First-principles data

Q: What does optB88-vdW//r2SCAN+rVV10 give for the reaction O-H* + Ru(PhEt)(Et-chd) → O-Ru(PhEt)(Et-chd·H)* (Ru(PhEt)(Et-chd) = (1-ethyl-1,4-cyclohexadiene)(ethylbenzene)ruthenium) at a full inhibitor layer of bis(dimethylamino)dimethylsilane (bound by SiMe2(NMe2)2 + H* → SiC4H12N* + C2H7N; 2.1 per nm²), less one molecule per cell, on OH-terminated amorphous SiO2 (4.1 OH nm⁻²) (1.45 nm² periodic slab model) (remark: not checked against measurements; a spectator ligand has slipped on or left its metal; one patch of a glass that a learned potential made; the reference layer relaxed to a lower form; the slab has a lower form)?
A: The ΔE_TS (vs. separated reactants) is 0.33 eV, the E_TS − E_IS, with the adsorbed state as initial state (IS) is 1.76 eV and the E_TS(inhibited) − E_TS(uninhibited), each at its best site is 1.50 eV.